First-principles data

When a nearest-neighbor Sn_Zn–H_i pair in zinc(II) oxide (charge +1, Cs symmetry, local vibrational mode: the highest of 4, mainly a stretch of O-H) is calculated with r2SCAN, the KE(defect H)/KE(mode) is 0.95, the mode kinetic energy fraction on O at 0.97 Å from the defect's H is 0.05 and the angle between the c axis and the displacement of the defect H atom is 72 °. We ran LAK on r²SCAN geometries on a Zn atom (bonded to 4 O; 3.74 Å from the defect) at interstitial H (charge -1; as H on metal; nearest metals In at 1.9 Å, In at 1.9 Å, Zn at 2.9 Å, Ga at 3.1 Å and Zn at 3.7 Å) in a-InGaZnO4 model prepared by cooling at 270 K/ps (remark: such values missed their lab check; a learned potential made the glass; usually not the lowest form at this charge) and found that its ⁶⁷Zn quadrupole coupling constant (C_Q) is -33.1 MHz. When a Zn atom (neighbours O at 1.94, 2.00 and 2.00 Å; nearest metal Zn at 2.84 Å; 1.94 Å from the defect) with the most spin in its sphere at an O vacancy (charge +1; the missing O was bonded to 1 In and 3 Zn; nearest metals Zn at 1.9 Å, Zn at 2.0 Å, Zn at 2.1 Å, In at 2.2 Å and Zn at 3.1 Å) in amorphous In-Zn oxide (In:Zn = 1:3) is calculated with LAK on r²SCAN geometries (remark: not checked against measurements; a learned potential made the glass; it may ionize in a larger cell; the isotropic part lacks core polarization; this form is never the stable one in HSE06), the zinc-67 isotropic hyperfine constant is 276 MHz, the ⁶⁷Zn hyperfine tensor eigenvalue closest to zero is 266 MHz, the intermediate-magnitude principal component of the zinc-67 hyperfine interaction is 267 MHz and the largest-magnitude principal value of the ⁶⁷Zn hyperfine tensor is 296 MHz. We ran r²SCAN ΔSCF on r²SCAN+rVV10 geometries on a surface Al atom (bonded to 5 O, and to N of the adsorbate; 1.8 Å below the adsorbate-free surface's top heavy atom) beside intact adsorbed Mo(NMe2)4 on amorphous Al2O3 with 7.2 OH groups/nm² (surface coverage 0.90 nm⁻²) (remark: its lab check passed, but had no case like this; one small patch, and a learned potential made the glass; the surface is metastable, as it has a lower form; its calibration, in a metal, may not carry over; at best metastable, as a reacted form is lower) and found that its Al 2p3/2 core ionization energy (relative to the vacuum level of the surface with no adsorbate, calibrated using one experimental peak) is 79.45 eV.